Task: estimate the hybrid DFT (HSE06) result for In6Te3Se2S in Cm, #8 (remark: doubtful: it includes the strain energy of another functional's geometry).
Answer: energy of mixing from In6Se5S and In6Te5S in the Cm structure 6.067 meV/atom